Calculated properties

intermetallic Mg3TiCo3Rh (space group I2_12_12_1, no. 24) was studied in r²SCAN, where its crystal density equals 6.181 g/cm^3, its ⟨d_NN⟩ equals 2.561 Å, its lattice parameter a equals 5.973 Å, its lattice constant b equals 5.977 Å, its lattice parameter c equals 12.05 Å and its average nearest-neighbor distance around Rh (CN = 14) equals 2.778 Å. Within HSE, K2Sb2STe2Se (space group P1, no. 1) is found to have a crystal density of 3.818 g/cm^3, a ⟨d_NN⟩ of 2.779 Å, a lattice parameter a of 6.676 Å, a lattice constant b of 6.853 Å, a lattice parameter c of 7.417 Å and an average nearest-neighbor distance around Se (CN = 2) of 2.673 Å.